Computed values

- tetragonal Ag4SnSb (space group P4/mmm), biaxial ε_∥ = +1%, (110) plane: PBEsol lowest optical-branch frequency at the BZ center (negative for an imaginary mode) 42.85 cm-1
- scheelite-type lutetium orthovanadate (space group I41/a), at 20 gigapascals: r²SCAN lowest optical-branch frequency at the BZ center (negative for an imaginary mode) 127.8 cm-1
- tetragonal WPt4Al3 (space group P4/mmm): PBEsol lowest optical-branch frequency at the BZ center (negative for an imaginary mode) 38.71 cm-1
- rhombohedral silver aluminum telluride (space group R-3m): PET-OMat-S+D3(BJ) (machine-learned potential) lowest optical-branch frequency at the BZ center (negative for an imaginary mode) 33.58 cm-1
- trigonal Cd4Zn2Se5Te (space group P3m1), at 1 gigapascals: PET-OMat-S (machine-learned potential) lowest optical-branch frequency at the BZ center (negative for an imaginary mode) 21.51 cm-1
- CoPtCu10 (space group C2/m): MACE-MPA-0 (machine-learned potential) lowest optical-branch frequency at the BZ center (negative for an imaginary mode) 82.84 cm-1
- 1T-hafnium diselenide (space group P-3m1), -2.4% strain along the [11-20] axis, no transverse cell relaxation: r²SCAN+D3(BJ) lowest optical-branch frequency at the BZ center (negative for an imaginary mode) 105.3 cm-1
- rhombohedral Pd2CuSn4 (space group R-3m), shear strain of +1.8% between the [0001] and [1-100] directions: r²SCAN lowest optical-branch frequency at the BZ center (negative for an imaginary mode) 49.29 cm-1
- rhombohedral Na2LaO6I (space group R-3), biaxial ε_∥ = +1%, (11-20) plane: r²SCAN lowest optical-branch frequency at the BZ center (negative for an imaginary mode) 101.0 cm-1, mean clamped-ion dielectric constant 3.392, n_∞ (orientational average) 1.842
- cubic TiTaMnNi (space group F-43m), biaxial ε_∥ = -0.5%, (001) plane: PBEsol lowest optical-branch frequency at the BZ center (negative for an imaginary mode) 173.2 cm-1
- tetragonal SrAgSi3 (space group I4mm), biaxial ε_∥ = +1.2%, (110) plane: PET-MAD-S 1.6 (machine-learned potential) lowest optical-branch frequency at the BZ center (negative for an imaginary mode) 89.56 cm-1
- hexagonal tin monoxide (space group P63mc): rVV10 lowest optical-branch frequency at the BZ center (negative for an imaginary mode) 28.66 cm-1